Calculated properties

With DFT (PBE), we obtain for a two-dimensional (2D) nanosheet of TaS2 (two layers, turned 180°, S over S) a WF of 5.09 eV.